Computed values

* reaction Ti(N(CH3)2)2Cl2* → Ti(N(CH3)2)2Cl* + Cl* on Si-terminated C54-TiSi2(111) precovered with 17.6 Ti per nm², 1.36 nm² of surface per periodic cell: rev-vdW-DF2 (remark: the program warned about an electronic state) titanium-chlorine distance in the activated complex (bond being broken) 2.86 Å, TS imaginary mode frequency with a frozen slab (absolute value) 66 cm^-1, zero-point energy contribution to the forward activation barrier -0.01 eV